Calculated properties

At the r2SCAN+rVV10 level, a rhombohedral MoS$_{2}$(0001)/monoclinic SnNb$_{2}$O$_{6}$(100) junction shows an interface separation energy of 0.22 J m⁻², a shortest interfacial contact distance of 3.42 Å and a potential step due to the interface dipole of 0.19 eV.
According to r2SCAN+rVV10, a cubic ZnGa$_{2}$O$_{4}$(100)/hexagonal WN(10-12) junction (remark: carriers leaked into the film; this method missed its lab check) has an out-of-plane electronic dielectric constant of the film of 3.92.